## 4H-carborundum (P6<sub>3</sub>mc, No. 186), complex of Ge substituting for Si and a C monovacancy (Ge<sub>Si</sub>–V<sub>C</sub>), 4H polytype, charge -1, spin 1/2, on the hexagonal site of C and the hexagonal site of Si, about C1 symmetry, nucleus: Si with 3 C at 1.91 to 2.02 Å and 1 Si at 2.56 Å, 2.96 Å from the atom with the most spin
r2SCAN on HSE06 geometries results
remark: the isotropic part lacks core polarization
isotropic ²⁹Si hyperfine parameter A<sub>iso</sub>: 11.2 MHz
²⁹Si anisotropic hyperfine parameter b (with A∥ = a + 2b): -2.35 MHz